| Compound | Symmetry | Case | Theory | Result |
|---|---|---|---|---|
| Li2UF8 | I4/mmm | - | PBEsol | formation energy per atom -3.1 eV per atom |
| orthorhombic Ti3TaC2Ge2 | No. 25 | under uniaxial strain of -0.8% in the [001] direction | r2SCAN | V/N 14 Å³ per atom |